Calculated properties

Cs2KInCl6 in #148 by HSE (remark: doubtful: the cell and its end members may not have kept one structure) -> energy relative to the composition-weighted average of K3InCl6 and Cs3InCl6 in their R-3 forms -20.96 meV per atom